the Si₂CGe (112̄0) surface (P3m1) (slab thickness = 8.6 Å) was studied in LDA (remark: doubtful: it includes the strain energy of another functional's geometry), where its surface formation energy equals 0.50 J/m2.
Within PET-MAD-S 1.6 (machine-learned potential), the fluorite-type barium chloride (111) surface (slab thickness = 12.8 Å) is found to have a surface formation energy of 0.23 J/m2.
the Ag₂Cd (110) surface (Immm) (slab thickness = 9.8 Å) was studied in PBE, where its surface formation energy equals 0.63 J/m2.
Within r2SCAN+rVV10, the RuNiSi₄ (101) surface (P4/mmm) (slab thickness = 6.4 Å) is found to have a surface formation energy of 1.42 J/m2.
Within LDA, the ZrTi₅N₆ (010) surface (C2/m) (slab thickness = 13.7 Å) (remark: doubtful: it includes the strain energy of another functional's geometry) is found to have a surface formation energy of 3.20 J/m2.
Within PET-OMAD-S (machine-learned potential), the gamma-alane (100) surface (slab thickness = 8.1 Å) is found to have a surface formation energy of 0.73 J/m2.
Within PBEsol, the CoCu (112̄0) surface (P6̄m2) (slab thickness = 4.9 Å) is found to have a surface formation energy of 2.32 J/m2.
The (11-20) surface of InGaPSb (R3m) (4.3 Å film) was studied in MACE-MPA-0 (machine-learned potential), where its surface formation energy equals 0.27 J/m2.
Within PBEsol, the ordered MgSe₀.₄Te₀.₆ (100) surface (C2/m) (slab thickness = 13.7 Å) (remark: doubtful: it includes the strain energy of another functional's geometry) is found to have a surface formation energy of 0.52 J/m2.
The (110) facet of galena (lead(II) sulfide) (slab thickness = 8.3 Å) was studied in PBEsol, where its surface formation energy equals 0.36 J/m2.
Within PBE, the ThSi2-type barium digermanide (110) surface (slab thickness = 6.7 Å) (remark: doubtful: it includes the strain energy of another functional's geometry) is found to have a surface formation energy of 0.52 J/m2.
the ordered Hf₀.₅Zr₀.₅O₂ (110) surface (I4₁/a) (slab thickness = 7.1 Å) was studied in PBE (remark: doubtful: it includes the strain energy of another functional's geometry), where its surface formation energy equals 0.93 J/m2.
Within MACE-MPA-0 (machine-learned potential), the nickel trialuminide (010) surface (Pnma) (slab thickness = 7.3 Å) is found to have a surface formation energy of 1.45 J/m2.
the AgInSTe (112̄0) surface (R3m) (slab thickness = 4.0 Å) was studied in SevenNet-l3i5 (machine-learned potential), where its surface formation energy equals 0.02 J/m2.
the corundum-type indium(III) oxide (0001) surface (slab thickness = 4.9 Å) was studied in PBE, where its surface formation energy equals 1.06 J/m2.
the monoclinic gallium(III) selenide (010) surface (slab thickness = 17.5 Å) was studied in PET-OMat-S (machine-learned potential), where its surface formation energy equals 0.28 J/m2.